r2SCAN+U predicts that LiCoSiO$_4$ (Imma, #74) has a shear modulus of 116 GPa and a Young's modulus of 288 GPa.